Ti-Ta-Al compound Ti$_2$TaAl$_3$ in Pmmm, no. 47, (110) face, film thickness 9.2 Å; optB86b-vdW (remark: doubtful: it includes the strain energy of another functional's geometry); surface energy: 2.02 J/m2
fct PtCo(101), film thickness 13.1 Å; MEAM (force field); surface energy: 1.93 J/m2